First-principles data

rev-vdW-DF2 predicts that the surface reaction CH₄(a) → CH₃(a) + H(a) on the N termination of ε-TaN(101̄1) (remark: this method missed its lab check) has an activation barrier from the adsorbed reactant of 0.32 eV and an energy of the transition state relative to the gas-phase reactant of -0.11 eV.
rev-vdW-DF2 on r²SCAN+rVV10 geometries predicts that one V atom on free-standing pristine monolayer 1H-MoS2 (remark: not checked against measurements; assumes that the spin changes freely) has a barrier to pass through the sheet from where it lands of 2.14 eV.